{"formula": "bare W(110)", "case": "MoCl5 adsorbed on a full inhibitor layer of aniline (bound by aniline → C6H6N* + ½ H2; 2.0 per nm²), 1.48 nm² cell", "xc": "r²SCAN+rVV10", "minimum Cl(molecule)–W(surface) distance [Å]": 2.51, "precursor Mo height above the top non-hydrogen atom of the undisturbed layer [Å]": 1.6, "total Bader charge of the adsorbed molecule [e]": -1.50}